DFT results

* hexagonal MnS in P6₃mc, #186: DFT-PBEsol (remark: not the ground state) near-Fermi-level density of states (DOS, window half-width ≈ 0.2 eV) 0.477 states/eV per atom, average Fermi velocity 1.772 10⁵ m/s, spin polarization near EF -48.90 %, maximum site-projected spin moment 4.280 μB [observed: ordered moment 5 μB (wurtzite, for Mn)]
* Ti5MoCu4 in P4/mmm: DFT-PBEsol lowest ω_opt(Γ) (< 0 if imaginary) 61.81 cm-1
* rhombohedral ZnPtF₆ in R3̄, #148: DFT (r2SCAN) bulk modulus K 42 GPa
* monoclinic GeCu₂O₄ in C2/c, #15, biaxially strained by -1.5% in the (110) plane: PBEsol+DMFT largest paramagnetic-state d-shell local moment at long times 0.858 μB, largest unscreened (instantaneous) d-shell local moment 0.940 μB